crystal  system  functional  remark  quadrupole coupling C_Q of ⁷¹Ga [MHz]  field-gradient asymmetry η
In-Ga-Zn oxide (amorphous, 3:1:1 metal atomic ratio)  Ga atom (bonded to 4 O; 3.25 Å from the defect) at an O vacancy with one H 2.2 Å away (charge -1; as H on metal; the missing O was bonded to 2 In and 1 Zn; the metals nearest to the vacant site are In at 1.6 Å, Zn at 1.7 Å, In at 2.4 Å, Ga at 3.3 Å and In at 3.5 Å)  r2SCAN  such values missed their lab check; a learned potential made the glass; it may ionize in a larger cell; metals trap two of the electrons, and in HSE06 such forms are almost never as stable as charge +1; the sign means little, as η is near 1  22.0  0.98